Task: estimate the r2SCAN result for nickel substituting for gold (Ni_Au) in tetragonal TaRuAu (I4mm, #107) (1 out of 9).
Answer: energy of substitution 0.37 eV

Task: estimate the r2SCAN result for titanium substituting for tin (Ti_Sn) in orthorhombic Zr3SnN (Cmcm, #63) (1 out of 6).
Answer: energy of substitution 1.62 eV

Task: estimate the HSE06 result for P substituting for Se in Hf6PtSe2 (P31m) (1 in 12) (remark: doubtful: it includes the strain energy of another functional's geometry).
Answer: energy of substitution -0.98 eV

Q: What does r2SCAN give for bismuth substituting for titanium (Bi_Ti) (next to 3 C and 1 N) in monoclinic Ti8C3N2 (C2/m, #12) (1 out of 16)?
A: The energy of substitution is 6.13 eV.

Task: estimate the HSE06 result for germanium substituting for aluminum (Ge_Al) (site 1 of 2) in orthorhombic In2GaAl3Sb6 (Pmm2, #25) (1 out of 6) (remark: doubtful: it includes the strain energy of another functional's geometry).
Answer: energy of substitution 1.40 eV

Task: estimate the r2SCAN+SOC result for F substituting for B in MoAlB4 (Immm) (1 in 16) (remark: doubtful: it includes the strain energy of another functional's geometry).
Answer: energy of substitution 0.31 eV

Q: What does PET-MAD-S 1.6 (machine-learned potential) give for Ta substituting for Sc in Sc4C3 (I-43d) (1 in 16)?
A: The energy of substitution is -0.02 eV.

Q: What does MACE-MPA-0 (machine-learned potential) give for ruthenium substituting for lead (Ru_Pb) in rock-salt PbSe (1 out of 16)?
A: The energy of substitution is 2.55 eV.

Q: What does r2SCAN+D3(BJ)-ATM give for ruthenium substituting for gallium (Ru_Ga) in 2H β-GaSe (1 out of 16) (remark: doubtful: it includes the strain energy of another functional's geometry)?
A: The energy of substitution is 2.69 eV.

Q: What does SevenNet-l3i5 (machine-learned potential) give for cadmium substituting for indium (Cd_In) in tetragonal InAsS4 (I-4, #82) (1 out of 5)?
A: The energy of substitution is 0.84 eV.

Q: What does PBEsol give for arsenic substituting for iron (As_Fe) in Heusler Co2FeSi (1 out of 8)?
A: The energy of substitution is 1.29 eV.

Task: estimate the MACE-MPA-0 (machine-learned potential) result for copper substituting for nickel (Cu_Ni) (site 3 of 3) in hexagonal NbNi7 (P-6m2, #187) (1 out of 21).
Answer: energy of substitution 0.30 eV